First-principles data

Within DFT (PBEsol), a (100) slab of stishovite (SiO2) (space group P42/mnm) (thickness t = 6.3 Å) is found to have a surface formation energy of 1.29 J m-2. Experiment gives SiO2 (phase not stated) a mean surface energy of 0.307 J/m² (silica).
Arsenic substituting for sulfur in Sn3S2Se4 (space group P-3m1) (substitution level 1/8) was studied in HSE06 hybrid DFT, where its theoretical E_gap (HOMO-LUMO) equals 0.000 eV, its net spin magnetic moment per cell equals 1 Bohr magnetons and its maximum site-projected spin moment equals 0.273 Bohr magnetons.
Si substituting for Ga in Mg8Ga (space group I4/mmm) (1 in 8) was studied in r2SCAN meta-GGA, where its density of electronic states g(E) within roughly 0.4 eV on either side of the Fermi level equals 0.356 states/eV per atom.
Antimony substituting for selenium in wurtzite ZnSe (substitution level 1/18) was studied in DFT-LDA (remark: doubtful), where its net spin magnetic moment per cell equals 0.494 Bohr magnetons and its maximum site-projected spin moment equals 0.179 Bohr magnetons.
Scandium substituting for tellurium (3-fold site) in GeAs2Te4 (space group R-3m) (substitution level 1/16) was studied in r²SCAN+rVV10 (remark: doubtful), where its energy of substitution equals -1.79 eV.
A neutral iridium vacancy defect (next to 4 Ir and 6 Zn) in Zn7Ir5Sr (space group C2) (26 atoms per supercell) was studied in DFT (PBEsol), where its density of electronic states g(E) within roughly 0.4 eV on either side of the Fermi level equals 0.552 states/eV per atom.
Within r2SCAN meta-GGA, the (11-20) surface of Sc4RhInGa2 (space group R-3m) (9.5 Å film) is found to have a theoretical electronic band gap of 0.00 eV.
Within WC, Al3Cu3Ni2 (space group P-62m) is found to have a density of electronic states g(E) within roughly 0.4 eV on either side of the Fermi level of 0.297 states/eV per atom.